We ran DFT (r2SCAN) on the (001) surface of V2Mo2C3 in C2/m (5.1 Å film) and found that its work function φ is 3.76 eV.